Computed values

Task: estimate the r²SCAN on r²SCAN+rVV10 geometries result for a surface O atom (bonded to Si, and to Sb of the adsorbate; 0.4 Å below the adsorbate-free surface's top heavy atom) beside the adsorbed product of the step O-H* + SbI3 → O-SbI2* + HI on α-cristobalite SiO2 (101) with silanol number α_OH = 4.9 nm⁻² (single silanols) (coverage 0.61 per nm²) (remark: the product may have lower forms; less sure, as electrons probably drifted into a level that the hole pulls down).
Answer: final-state partial charge on O from Bader analysis, including the charge of the core hole -0.86 e